Simulation summary

formula  case  theory  remark  H–O bond length of the newly formed bond in the product [angstrom]  S–Si bond length of the newly formed bond in the product [angstrom]
methylated amorphous SiO2 (a model of SiOCH), with 2.8 Si-CH3 and 1.4 OH per nm²  reaction MeSH → SMe* + H* (by S-H scission, opening one of the surface's Si-O bonds; MeSH = methanethiol), 1.45 nm² cell  r2SCAN+rVV10  one patch of a glass that a learned potential made; the slab may have a lower form  0.97  2.11